Computed values

With DFT-HSE06, we obtain for Co2Ti2SiGe in No. 11 (SL with (m, n) = (2, 2)) an energy of formation of -0.57 eV per atom.
With PET-MAD-S 1.6 (machine-learned potential), we obtain for FrKAgAuTe2 in P-3m1 (2 + 2 superlattice) an energy of formation of -0.74 eV per atom.